Calculated properties

Calculations on Ga₈As₃Sb₅ (space group P3m1) (+2.25% shear strain between [11-20] and [1-100]) with SevenNet-0 (machine-learned potential) yield a total energy per atom referenced to zero strain of 0.764 meV/atom and a shear stress of 0.394 GPa. Calculations on Co₄RhNiAl₆ (space group Imm2) (+1% uniaxial strain along [001], other dimensions held) with PET-OMat-S (machine-learned potential) yield a total energy per atom referenced to zero strain of 1.144 meV/atom and a uniaxial stress (tension positive) of 2.999 GPa. Calculations on V₂Ru (space group I4/mmm) with rMS-RPBEl yield a density of states within about 0.2 eV of the Fermi energy of 0.714 states/eV per atom and a ⟨vF⟩ of 4.187 10⁵ m/s. Calculations on Ga₂Al₂B₃As₇ (space group R3m) (at 5 GPa) with GGA-PBEsol yield a volume of 18 Å3/atom.